Computed values

compound; system; method; remark; Pt-H bond distance [Å]; smallest bonded Pt–Pt distance [Å]; Pt-Pt bond length (max) [Å]
pristine platinum (111) substrate; "surface Pt atom (bonded to H and 9 Pt; 0.1 Å above the adsorbate-free surface's top heavy atom; one of 3 alike) beside the adsorbed product of the step OMe* → H2C=O* + H* (earlier: OMe is adsorbed alone), adsorbed at a surface density of 0.94 × 10¹⁴ per cm²"; r²SCAN+rVV10; "the program warned about the relaxation's electronic state; the product may have lower forms"; 1.87; 2.73; 2.87